Crystal	Case	Theory	Remark	Result
HCOOH* decomposition to HCOO* + H* over Ru(0001) in the presence of coadsorbed ethylcyclopentadienyl (EtCp) at 1.3 nm⁻²	cell cross-section 1.59 nm^2	r²SCAN+rVV10//rev-vdW-DF2	not checked against measurements	reaction energy (each species adsorbed separately) -1.42 eV
bond scission of adsorbed MoO(OH)Br2 that gives MoO2Br2* and H* on molybdenum (110)	-	rev-vdW-DF2	this method puts whole depositions too far uphill	reaction energy (each species adsorbed separately) -1.05 eV
chlorine-functionalized SiO2(101) in the α-cristobalite phase with 4.9 Cl per nm²	reaction Cl* + SiMe3(NMe2) → NMe2* + SiMe3Cl (SiMe3(NMe2) = (dimethylamino)trimethylsilane), simulation cell cross-section 1.63 nm²	r²SCAN+rVV10	not checked against measurements	reaction energy (from the separated reactants to the adsorbed products) -0.62 eV; reaction energy (from the separated reactants to the separated products) -0.37 eV; reaction energy (from the separated reactants to the separated products, with the surface annealed) -0.49 eV; desorption energy of the gaseous product 0.24 eV
elementary step cyclo[C(CH2CH3)CH2CH2CH2CH2]* → cyclo[C(CH2CH3)CH2CH2CH2CH]* + H* on the Ir(111) surface	-	r²SCAN+rVV10//rev-vdW-DF2	not checked against measurements	reaction energy (each species adsorbed separately) -0.59 eV